r²SCAN+rVV10 gives monoclinic nickel platinum selenide NiPt2Se6 (C2/m) (evaluated at temperature T = 600 K) a κ-weighted median phonon group velocity for transport along the least conductive direction of 0.91 km/s and a median lifetime of heat-carrying phonons along the direction of lowest thermal conductivity of 28 ps.

r²SCAN+U predicts that triclinic manganese tantalum oxide MnTaO4 (P-1) (remark: without LO-TO splitting) has a highest-frequency Γ mode without LO–TO splitting of 812 cm^-1.